{"formula": "Ru5 Si3", "sg": "Pbam, No. 55", "case": "r2SCAN structure, axes c < a < b", "xc": "HSE06 hybrid DFT", "resistivity–mean free path product for transport along a, constant-λ approximation [×10⁻¹⁶ Ω m²]": 22.6, "ρλ along the b axis at constant λ [×10⁻¹⁶ Ω m²]": 32.6, "ρ₀λ product along c (constant mean free path approximation) [×10⁻¹⁶ Ω m²]": 10.9, "ρ·λ (constant-MFP model, with ρ taken as 3/Tr σ) [×10⁻¹⁶ Ω m²]": 18.0}
{"formula": "amorphous InGaZnO4 with 6.9 OH per nm²", "case": "C atom (bonded to 3 H and Al; C-Al 1.97 Å) of intact adsorbed AlMe2Cl, coverage 0.86 per nm²", "xc": "PBEsol ΔSCF on r2SCAN+rVV10 geometries", "remark": "not checked against measurements; one small patch, and a learned potential made the glass; the surface is metastable, as it has a lower form; a bond of the surface opens", "ΔBE(C 1s) vs. C bonded to 3 H and Al in AlMe2Cl(g) [eV]": -1.65}
{"formula": "wurtzite ZnO", "sg": "P63mc", "case": "Al on Zn's site next to a vacancy of Zn, charge +1, spin 1, about Cs symmetry, nucleus: O with 3 Zn at 2.00 to 2.01 Å, with the most spin, mean of 2 alike", "xc": "HSE06 hybrid DFT", "p-projected spin magnetization within the atom's PAW sphere [electrons]": 0.681}
{"formula": "NaCl-type ZnO with Cd substituting 4.17% of the cations", "case": "stress-free, one quasi-random Zn46Cd2O48 cell", "xc": "GGA-PBEsol", "remark": "the same calculation in HSE06 missed its lab check", "computed band gap (counting any defect levels) [eV]": 0.66}
{"formula": "gas-phase dissociative electron attachment e⁻ + SiF4(py) → SiF3(py)⁻ (as loosely held pieces) + F", "case": "py: pyridine", "xc": "r2SCAN-D4//ωB97X-D3(BJ)", "remark": "not checked against measurements", "0 K thermochemical threshold energy [eV]": 4.69}
{"formula": "NH2 on clean α-Al2O3(0001)", "case": "coverage 0.73 per nm², intact", "xc": "ωB97M-V//r2SCAN+rVV10", "remark": "not checked against measurements", "adsorption energy, defined as E(adsorbate/surface) − E(surface) − E(free adsorbate) [eV]": -1.45}
{"formula": "bare Mo(110) surface", "case": "surface Mo atom (bonded to H and 10 Mo; level with the adsorbate-free surface's top heavy atom; one of 3 alike) beside reacted SiH4 (split into SiH (on Mo) and 3 × H (on Mo)), coverage 0.89 per nm²", "xc": "r2SCAN ΔSCF on r2SCAN+rVV10 geometries", "remark": "its lab check passed, but had no case like this; other products may be lower", "Fermi-referenced Mo 3d5/2 XPS binding energy calibrated to a single measured peak [eV]": 227.72, "Mo 3d5/2 binding energy shift relative to the substrate peak [eV]": -0.18, "Mo 3d5/2 BE shift from the substrate line (initial-state part only) [eV]": -0.08, "relaxation contribution to the Mo 3d5/2 chemical shift with respect to the substrate peak [eV]": -0.10}
{"formula": "bare W(110)", "case": "reaction TaCl5 → TaCl4* + Cl*, 1.13 nm² cell, gas at 10 Pa", "xc": "transition-state theory on rev-vdW-DF2//r2SCAN+rVV10", "remark": "this method missed its lab check on sticking probabilities; an upper limit; no saddle was found", "decadic logarithm of the reaction probability per incident molecule at 250 °C": 0.0}
{"formula": "the gas-phase dissociation Si(allyl)Cl3 → SiCl3 + allyl", "xc": "PBE0-D3(BJ)//ωB97X-D3(BJ)", "remark": "not checked against measurements", "dissociation energy at 0 K [eV]": 3.12}
{"formula": "Si_2O≡Si dangling bond near the interface in Si(001)/SiO2/HfO2", "case": "0.6 Å into the Si from interface 1, the upper (001) face of Si against SiO2, total charge 0, reaction: Si-Cl + H2O → Si-OH + HCl", "xc": "r2SCAN meta-GGA", "remark": "one path at one site in one model; the bonds that change differ from those named; not checked against measurements", "initial state (IS) energy with the noninteracting neutral passivated defect and H2O gas molecule as the reference [eV]": 1.70, "E(TS) w.r.t. isolated passivated site (q = 0) + gas-phase H2O [eV]": 2.17, "energy of the final configuration relative to an isolated uncharged passivated centre and one H2O molecule in vacuum [eV]": -1.00}
{"formula": "methylated amorphous SiO2 (a model of SiOCH), with 2.8 Si-CH3 and 1.4 OH per nm²", "case": "reaction O-H* + SiH2(NEt2)2 → O-SiH(NEt2)2* + H2 (SiH2(NEt2)2 = bis(diethylamino)silane), 1.45 nm² cell", "xc": "r2SCAN+rVV10", "remark": "this method missed its lab check on barriers; one patch of a glass that a learned potential made; the slab may have a lower form", "energy barrier with respect to the adsorbed state [eV]": 1.56, "TS energy relative to separated reactants [eV]": 0.53}
{"formula": "amorphous Si3N4 with F and NH surface densities of 4.3 and 4.3 nm⁻², respectively", "case": "reaction BuSH → SBu* + H* (by S-H scission, opening one of the surface's Si-N bonds; BuSH = butanethiol), 1.16 nm² cell, gas at 10 Pa", "xc": "transition-state theory on optB88-vdW//r2SCAN+rVV10", "remark": "r2SCAN+rVV10 missed its lab check on sticking probabilities; its edge-sharing tetrahedra may be unusually reactive; one patch of a glass that a learned potential made; the slab has a lower form", "Arrhenius activation energy of the reaction from the adsorbed state at 250 °C [eV]": 0.92, "base-10 logarithm of the unimolecular rate constant from the adsorbed state in s⁻¹ at 250 °C": 3.0, "log10(k_rev/s⁻¹) at 250 °C": 5.0, "log10 of the forward rate per site in s⁻¹ at 250 °C, ignoring the reverse reaction": -2.4}